DFT results

At the r2SCAN+rVV10 level, the Sc$_3$InN(100)/CaS(100) interface shows a minimum interfacial distance of 2.82 Å and an interfacial dipole energy of 1.30 eV. At the hybrid DFT (HSE06) level, CoSi$_2$(001)/Si(001) interface with 1/2 ML of Co and As substituted for Si (1.69×10¹⁴ per cm²) (remark: a nearly equal site gives another shift; the contact is strongly strained; an idealized interface; the same calculation in r2SCAN failed its lab check) shows an energy change on moving the impurity from the main interface site to a substitutional site in the silicon interior of 0.78 eV, an E(Si site, 3rd atomic layer of Si) − E(main interface site) of 0.16 eV, an energy for Si-site substitution in the second atomic layer of Si with respect to the main interfacial site of 0.03 eV, a site energy w.r.t. the main interface site (substitutional, 1st Si atomic layer) of 0.00 eV and an E$_{rel}$ (Si site, CoSi$_2$ interior, main interface site = 0) of 0.78 eV. At the r2SCAN with HSE06's opening level, amorphous SiO2/largely crystalline HfO2 with an oxide layer of 50% V and 50% Y, at 3.6×10¹⁴ cations/cm² (remark: a learned potential made the glass; this method failed its lab check) shows a calculated energy gap of the slab of 3.471 eV. According to r2SCAN+rVV10, CuPd(110) on Ta-ended TaN(0001) (ε-TaN structure) has an interfacial work of separation of 5.13 J/m², a work of adhesion (limited to the metal's work of cohesion) of 3.90 J/m², a wetting angle θ of 0 degrees and an interfacial separation of 1.95 Å. At the r2SCAN with hybrid band edges level, amorphous Nb0.8Ti0.2O2.4 on 4H-SiC (remark: a learned potential made the glass; this method failed a lab check: barrier for electrons) shows a CBO (Nb$_{0.8}$Ti$_{0.2}$O$_{2.4}$ − 4H-SiC) of -0.046 eV. At the r2SCAN with HSE06's opening level, amorphous SiO$_2$/largely crystalline HfO$_2$ with a layer of Hg oxide at 3.6×10¹⁴ cations/cm² (remark: a learned potential made the glass; this method failed its lab check) shows a calculated energy gap of the slab of 3.200 eV. According to r2SCAN+rVV10 with HSE06 band edges, the Au(111)/HfSe$_2$ monolayer junction (remark: this method failed a lab check: a barrier's change between two contacts, against spectra) has an electron injection barrier of 0.256 eV and a hole injection barrier of 0.88 eV. According to r2SCAN+rVV10, Fm-3m Ag(111) on R3c BiAlO3(11-20) has a minimum interfacial distance of 2.18 Å. At the r2SCAN with HSE06 band edges level, ZnS(110) contacted by Ni$_3$B (remark: this method failed its lab check) shows an electron injection barrier of 1.40 eV and a hole injection barrier of 1.96 eV. At the r2SCAN+rVV10 level, the BaF$_2$(110)/BaZrN$_2$(001) interface shows an interfacial work of separation of 0.90 J/m², a minimum interfacial distance of 2.64 Å and an interfacial dipole energy of 0.06 eV. According to r2SCAN+rVV10, the Ga$_2$AsP(100) [zincblende (110)]/HgCdTe$_2$(100) [zincblende (110)] interface has an interfacial work of separation of 0.59 J/m², a minimum interfacial distance of 2.49 Å and an interfacial dipole energy of 0.03 eV. According to r2SCAN+rVV10, the LaOBr(001)/Ni(110) interface (remark: this method missed its lab check) has an out-of-plane high-frequency dielectric constant of the film of 4.27. At the r2SCAN+rVV10 with dielectric-dependent hybrid r2SCAN band edges level, the MgSiAs$_2$(110)/ZnSiAs$_2$(110) interface (remark: this method missed its lab check) shows a VBO (MgSiAs$_2$ − ZnSiAs$_2$) of -0.47 eV and a CBO (MgSiAs$_2$ − ZnSiAs$_2$) of -0.27 eV. According to DFT (r2SCAN), GaAs(100) contacted by CoSi$_2$ has an interfacial energy of 1.58 J/m². According to hybrid DFT (HSE06), Fd-3m Si(110) on I-42d CuGaSe2(110) has a VBO (Si − CuGaSe$_2$) of 0.24 eV. According to DFT (r2SCAN), largely disordered Re3Ca on amorphous Al2O3 with 4.5 O/nm² between them (remark: a learned potential made the glass; this method failed its lab check) has an eWF of 3.474 eV. According to r2SCAN+rVV10, the Nb$_3$Se$_4$(10-10)/SnO$_2$(110) interface has a minimum interfacial distance of 2.20 Å and an interfacial dipole energy of -2.49 eV. At the DFT (r2SCAN) level, TaSi2 on SiGe(001) shows an interfacial energy of 1.67 J/m². According to r2SCAN with HSE06 band edges, largely disordered Pb$_3$Cd deposited on ZrO$_2$, with 2 O/nm² at the interface (remark: a learned potential made the glass; doubtful) has a hole injection barrier of 3.356 eV. According to r2SCAN+rVV10, the ZnPdF$_6$(01-12)/CdCN$_2$(01-12) interface has an interfacial work of separation of 0.66 J/m², a minimum interfacial distance of 2.26 Å and an interfacial dipole energy of 2.34 eV. At the hybrid DFT (HSE06) level, the MgSiAs$_2$(001)/ZnSe(100) interface, fit 2 (remark: not checked against measurements) shows a VBO (MgSiAs$_2$ − ZnSe) of 0.44 eV and a CBO (MgSiAs$_2$ − ZnSe) of -0.16 eV. At the DFT (r2SCAN) level, Ru on 3C-SiC(001) shows an interfacial energy of 2.06 J/m². According to r2SCAN+rVV10, Cmce P(010) on Pna21 BeSiN2(010) has an interfacial work of separation of 0.41 J/m², a minimum interfacial distance of 2.57 Å and an interfacial dipole energy of -0.75 eV. According to r2SCAN with HSE06 band edges, Ni2Si on Si(001), with segregated N (remark: this method failed its lab check) has an electron injection barrier of 0.60 eV and a hole injection barrier of 0.51 eV.